Calculated properties

Compound  Space group  Case  Functional  Remark  Substitution energy E_sub [eV]
monoclinic HgGa4Sb4Se  Cm, #8  S incorporated on the Sb sublattice (site 4 of 4), on 1 of 12 sublattice sites  SCAN+rVV10  doubtful: it includes the strain energy of another functional's geometry  0.1